- monoclinic C13H11ClO3 in P21: r²SCAN+SOC VB spin splitting 0.00 meV, energy separation of the spin-split conduction bands 0.00 meV
- monoclinic AlKGe3O8 in Cm: r²SCAN+SOC VB spin splitting 0.00 meV, energy separation of the spin-split conduction bands 0.00 meV
- triclinic C29H29NO8S2 in P1: r²SCAN+SOC VB spin splitting 0.00 meV, energy separation of the spin-split conduction bands 0.00 meV
- MgGaAlTeSe3 in P1: r²SCAN+SOC VB spin splitting 7 meV, valence-band linear Rashba/Dresselhaus spin-splitting coefficient 0.12 eV Å, energy separation of the spin-split conduction bands 0.00 meV, SOC-induced spin-splitting parameter α (conduction band) 0.14 eV Å
- orthorhombic RhBiO3 in Cmcm: r²SCAN+SOC VB spin splitting 0.00 meV, valence-band linear Rashba/Dresselhaus spin-splitting coefficient 0.00 eV Å, energy separation of the spin-split conduction bands 0.00 meV, SOC-induced spin-splitting parameter α (conduction band) 0.00 eV Å
- hexagonal LiNa2Sb in P63/mmc: r²SCAN+SOC VB spin splitting 0.00 meV, valence-band linear Rashba/Dresselhaus spin-splitting coefficient 0.00 eV Å, energy separation of the spin-split conduction bands 0.00 meV, SOC-induced spin-splitting parameter α (conduction band) 0.00 eV Å
- orthorhombic TcBa2NaN4 in Pmmn: r²SCAN+SOC VB spin splitting 0.00 meV, valence-band linear Rashba/Dresselhaus spin-splitting coefficient 0.00 eV Å, energy separation of the spin-split conduction bands 0.00 meV, SOC-induced spin-splitting parameter α (conduction band) 0.00 eV Å
- monoclinic CuPbNaS2 in P2/c: r²SCAN+SOC VB spin splitting 0.00 meV, valence-band linear Rashba/Dresselhaus spin-splitting coefficient 0.00 eV Å, energy separation of the spin-split conduction bands 0.00 meV, SOC-induced spin-splitting parameter α (conduction band) 0.00 eV Å
- Ag3RuF7 in Cm: r²SCAN+SOC VB spin splitting 18 meV, valence-band linear Rashba/Dresselhaus spin-splitting coefficient 0.11 eV Å, energy separation of the spin-split conduction bands 22 meV, SOC-induced spin-splitting parameter α (conduction band) 0.16 eV Å
- AgTaCl6 in R-3: r²SCAN+SOC VB spin splitting 0.00 meV, valence-band linear Rashba/Dresselhaus spin-splitting coefficient 0.00 eV Å, energy separation of the spin-split conduction bands 0.00 meV, SOC-induced spin-splitting parameter α (conduction band) 0.00 eV Å
- CrTiO4(SO4) in P1: r²SCAN+SOC VB spin splitting 2 meV, energy separation of the spin-split conduction bands 0.00 meV
- CH3O3PSn in P21/c: r²SCAN+SOC VB spin splitting 0.00 meV, valence-band linear Rashba/Dresselhaus spin-splitting coefficient 0.00 eV Å, energy separation of the spin-split conduction bands 0.00 meV, SOC-induced spin-splitting parameter α (conduction band) 0.00 eV Å
- UTiO5 in C2/c: r²SCAN+SOC VB spin splitting 0.00 meV, valence-band linear Rashba/Dresselhaus spin-splitting coefficient 0.00 eV Å, energy separation of the spin-split conduction bands 0.00 meV, SOC-induced spin-splitting parameter α (conduction band) 0.00 eV Å
- Al2SbP in P-4m2: r²SCAN+SOC VB spin splitting 0.00 meV, energy separation of the spin-split conduction bands 0.00 meV
- Sc6TeO12 in R-3: r²SCAN+SOC VB spin splitting 0.00 meV, valence-band linear Rashba/Dresselhaus spin-splitting coefficient 0.00 eV Å, energy separation of the spin-split conduction bands 0.00 meV, SOC-induced spin-splitting parameter α (conduction band) 0.00 eV Å
- orthorhombic Se (elemental selenium) in P212121: r²SCAN+SOC VB spin splitting 20 meV, valence-band linear Rashba/Dresselhaus spin-splitting coefficient 0.21 eV Å, energy separation of the spin-split conduction bands 34 meV
- triclinic LaSeO3F in P-1: r²SCAN+SOC VB spin splitting 0.00 meV, valence-band linear Rashba/Dresselhaus spin-splitting coefficient 0.00 eV Å, energy separation of the spin-split conduction bands 0.00 meV, SOC-induced spin-splitting parameter α (conduction band) 0.00 eV Å
- monoclinic In3Y2LaTe6 in C2/m: r²SCAN+SOC VB spin splitting 0.00 meV, valence-band linear Rashba/Dresselhaus spin-splitting coefficient 0.00 eV Å, energy separation of the spin-split conduction bands 0.00 meV, SOC-induced spin-splitting parameter α (conduction band) 0.00 eV Å
- monoclinic TlHPO3 in P21/c: r²SCAN+SOC VB spin splitting 0.00 meV, valence-band linear Rashba/Dresselhaus spin-splitting coefficient 0.00 eV Å, energy separation of the spin-split conduction bands 0.00 meV, SOC-induced spin-splitting parameter α (conduction band) 0.00 eV Å
- orthorhombic NaH2AsO4·H2O in P212121: r²SCAN+SOC VB spin splitting 1 meV, energy separation of the spin-split conduction bands 0.00 meV
- tetragonal La2NHTe in I-4m2: r²SCAN+SOC VB spin splitting 0.00 meV, energy separation of the spin-split conduction bands 0.00 meV
- tetragonal Ag2CaP4O12 in P4/nbm: r²SCAN+SOC VB spin splitting 0.00 meV, valence-band linear Rashba/Dresselhaus spin-splitting coefficient 0.00 eV Å, energy separation of the spin-split conduction bands 0.00 meV, SOC-induced spin-splitting parameter α (conduction band) 0.00 eV Å
- monoclinic Re2PdBa4O12 in C2/m: r²SCAN+SOC VB spin splitting 0.00 meV, valence-band linear Rashba/Dresselhaus spin-splitting coefficient 0.00 eV Å, energy separation of the spin-split conduction bands 0.00 meV, SOC-induced spin-splitting parameter α (conduction band) 0.00 eV Å
- rhombohedral MgNa2GeCl6 in R3: r²SCAN+SOC VB spin splitting 4 meV, energy separation of the spin-split conduction bands 2 meV, SOC-induced spin-splitting parameter α (conduction band) 0.08 eV Å
- monoclinic WThBaN4 in P21/m: r²SCAN+SOC VB spin splitting 0.00 meV, valence-band linear Rashba/Dresselhaus spin-splitting coefficient 0.00 eV Å, energy separation of the spin-split conduction bands 0.00 meV, SOC-induced spin-splitting parameter α (conduction band) 0.00 eV Å
- trigonal BiYTeO6 in P-31c: r²SCAN+SOC VB spin splitting 0.00 meV, valence-band linear Rashba/Dresselhaus spin-splitting coefficient 0.00 eV Å, energy separation of the spin-split conduction bands 0.00 meV, SOC-induced spin-splitting parameter α (conduction band) 0.00 eV Å
- monoclinic GaPSe4 in C2/c: r²SCAN+SOC VB spin splitting 0.00 meV, valence-band linear Rashba/Dresselhaus spin-splitting coefficient 0.00 eV Å, energy separation of the spin-split conduction bands 0.00 meV, SOC-induced spin-splitting parameter α (conduction band) 0.00 eV Å
- KNaZnO2 in C2/c: r²SCAN+SOC VB spin splitting 0.00 meV, valence-band linear Rashba/Dresselhaus spin-splitting coefficient 0.00 eV Å, energy separation of the spin-split conduction bands 0.00 meV, SOC-induced spin-splitting parameter α (conduction band) 0.00 eV Å
- rhombohedral RhSc3O6 in R-3: r²SCAN+SOC VB spin splitting 0.00 meV, valence-band linear Rashba/Dresselhaus spin-splitting coefficient 0.00 eV Å, energy separation of the spin-split conduction bands 0.00 meV, SOC-induced spin-splitting parameter α (conduction band) 0.00 eV Å
- Rb2GeSe3 in C2/m: r²SCAN+SOC VB spin splitting 0.00 meV, valence-band linear Rashba/Dresselhaus spin-splitting coefficient 0.00 eV Å, energy separation of the spin-split conduction bands 0.00 meV, SOC-induced spin-splitting parameter α (conduction band) 0.00 eV Å
- orthorhombic SnSrSe2 in Pmn21: r²SCAN+SOC VB spin splitting 20 meV, energy separation of the spin-split conduction bands 91 meV
- triclinic C4H9NO2S in P-1: r²SCAN+SOC VB spin splitting 0.00 meV, valence-band linear Rashba/Dresselhaus spin-splitting coefficient 0.00 eV Å, energy separation of the spin-split conduction bands 0.00 meV, SOC-induced spin-splitting parameter α (conduction band) 0.00 eV Å